| Crystal | Symmetry | Functional | Volume per atom [A^3/atom] |
|---|---|---|---|
| thorium sesquiselenide | Pmc21 | DFT-r2SCAN | 27.5 |
| NiPd5Hg4 | P4/m | DFT-r2SCAN | 16.6 |